First-principles data

In2Se (space group Cmcm, No. 63), lattice fixed to that of In2Te by hybrid DFT (HSE06) → DOS within ~0.2 eV of E_F 0.213 states/eV per atom
ScZrV2P2 (space group I4mm, No. 107) by HSE12s → computed bandgap energy 0.0 eV
Au2In2Sb (space group P-3m1), -4.5% uniaxial strain along [11-20], other dimensions held by DFT (r2SCAN) → DOS within ~0.2 eV of E_F 0.349 states/eV per atom
Cd2Zn3SSe4 (space group R3m, No. 160) by DFT (r2SCAN) (remark: without LO-TO splitting) → highest Γ-point phonon frequency 317 1/cm
ZrPS (space group P4/nmm, No. 129) by MACE-MPA-0 (machine-learned potential) → average volume per atom 17 Å³ per atom
CsAg2F3 (space group Immm, No. 71) by hybrid DFT (HSE06) → average volume per atom 20 Å³ per atom
Sc4Co (space group I4/m, No. 87) by DFT (PBEsol) → DOS within ~0.2 eV of E_F 1.211 states/eV per atom, isotropic shear modulus μ (Hill approximation) 25.91 GPa, VRH-averaged elastic modulus E 68.79 GPa, stiffness matrix element C11 86.23 GPa, stiffness matrix element C12 49.98 GPa, stiffness matrix element C13 50.86 GPa
stannite Cu2HgSiTe4, ε = +1.6% along [100], all other strain components zero by PET-OMat-S (machine-learned potential) (remark: without LO-TO splitting) → highest Γ-point phonon frequency 327 1/cm